First-principles data

formula & symmetry & system & functional & remark & E$_{f}$ [eV per atom] & experimental value \\
\hline
Ga5AlN6 & Cm & - & PBE & - & -0.65 & - \\
HfSeTe & P3m1 & atomically thin sheet, 1 monolayer & LDA & - & -1.01 & - \\
ZrSnSe$_{4}$ & P2/m & atomically thin sheet, 1 monolayer & LDA & - & -0.77 & - \\
HfZrN$_{2}$ & P-6m2 & - & PBEsol & - & -1.92 & - \\
AlInB$_{6}$N$_{8}$ & Cm & - & PET-OMat-S (machine-learned potential) & - & -0.73 & - \\
YAu4In & F-43m & - & PBE & doubtful: it includes the strain energy of another functional's geometry & -0.43 & - \\
Sn2TeS2Se & Cm & - & r2SCAN & doubtful: it includes the strain energy of another functional's geometry & -0.35 & - \\
BiInS$_{3}$ & Cm & - & r2SCAN+D3(BJ) & - & -0.54 & - \\
SnSi3S8 & C2 & - & PET-OMAD-S (machine-learned potential) & - & -0.58 & - \\
antifluorite Na2S & Fm-3m & - & MACE-MPA-0 (machine-learned potential) & - & -1.09 & formation enthalpy = -373.2 kJ/mol (298 K) \\
Ti$_{2}$PbBiO$_{6}$ & R3 & atomically thin sheet, 1 monolayer & PBE & doubtful: it includes the strain energy of another functional's geometry & -2.10 & - \\
TiSnS$_{2}$Se$_{2}$ & Cm & atomically thin sheet, 1 monolayer & r2SCAN+D3(BJ) & - & -0.83 & - \\